{"compound": "clean AlN(10-10) surface", "system": "reaction GaCl3(g) → GaCl2* + Cl* (dissociative adsorption; GaCl2 goes to the N atom and Cl to the Al atom) at two bonded surface atoms (bare Al and bare N), 1.23 nm² cell", "method": "r2SCAN+rVV10", "remark": "the saddle covers only a later part of the step; the saddle may be that of another motion", "transition-state Bader charge of the reacting Al atom [e]": 2.50, "transition-state Bader charge of the reacting N atom [e]": -2.23, "transition-state Bader charge of the reacting Ga atom [e]": 1.62, "transition-state Bader charge of the reacting Cl atom [e]": -0.84}
{"compound": "amorphous Al2O3 with 7.2 OH per 100 Å² of surface", "system": "reaction OH* + AcOH → OAc* + H2O (AcOH = acetic acid), 1.11 nm² cell", "method": "r2SCAN+rVV10", "remark": "one patch of a glass that a learned potential made; the slab has a lower form", "transition-state Bader charge of the reacting Al atom [e]": 2.59, "transition-state Bader charge of the reacting H atom [e]": 0.65}